Calculated properties

| Formula | Space group | System | Functional | Remark | Result |
|---|---|---|---|---|---|
| molybdenum | Im-3m, No. 229 | N–vacancy complex, vacancies in equilibrium, under 1 bar of N2, if no compound forms | RPBE on rescaled r2SCAN geometries | not checked against measurements | log₁₀ solubility of N (N/host atomic ratio) at 100 °C -29.1; log₁₀ solubility of N (N/host atomic ratio) at 400 °C -17.8; log₁₀ solubility of N (N/host atomic ratio) at 800 °C -12.5 |
| aluminum | Fm-3m, No. 225 | N–vacancy complex, vacancies in equilibrium, under 1 bar of N2, if no compound forms | PBEsol on rescaled r2SCAN geometries | not checked against measurements; a site further from the vacancy may bind it more; beyond the dilute limit, so only a formal value | log₁₀ solubility of N (N/host atomic ratio) at 100 °C -1.9 |
| cobalt | Fm-3m, No. 225 | interstitial N, ferromagnetic, under 1 bar each of NH3 and H2, if no compound forms | RPBE | this method missed its lab check on heats of solution | log₁₀ solubility of N (N/host atomic ratio) at 100 °C -15.3; log₁₀ solubility of N (N/host atomic ratio) at 400 °C -7.9; log₁₀ solubility of N (N/host atomic ratio) at 800 °C -4.3 |
| titanium | P6<sub>3</sub>/mmc, No. 194 | interstitial N, under 1 bar of N2, if no compound forms | r²SCAN | this method missed its lab check on heats of solution; beyond the dilute limit, so only a formal value | log₁₀ solubility of N (N/host atomic ratio) at 100 °C 52.6; log₁₀ solubility of N (N/host atomic ratio) at 400 °C 27.1; log₁₀ solubility of N (N/host atomic ratio) at 800 °C 15.4 |
| NiAl | Pm-3m | interstitial N, under 1 bar each of NH3 and H2, if no compound forms | r²SCAN | not checked against measurements | log₁₀ solubility of N (N/host atomic ratio) at 100 °C -27.9; log₁₀ solubility of N (N/host atomic ratio) at 400 °C -14.8; log₁₀ solubility of N (N/host atomic ratio) at 800 °C -8.4 |
| niobium | Im-3m, No. 229 | N–vacancy complex, vacancies in equilibrium, under 1 bar of N2, if no compound forms | r²SCAN | not checked against measurements; beyond the dilute limit, so only a formal value | log₁₀ solubility of N (N/host atomic ratio) at 100 °C 0.9; log₁₀ solubility of N (N/host atomic ratio) at 400 °C -0.9; log₁₀ solubility of N (N/host atomic ratio) at 800 °C -1.6 |
| tungsten | Im-3m, No. 229 | interstitial N, under 1 bar each of NH3 and H2, if no compound forms | RPBE on rescaled r2SCAN geometries | the same calculation in r2SCAN missed its lab check on heats of solution | log₁₀ solubility of N (N/host atomic ratio) at 100 °C -29.4; log₁₀ solubility of N (N/host atomic ratio) at 400 °C -15.5; log₁₀ solubility of N (N/host atomic ratio) at 800 °C -8.9 |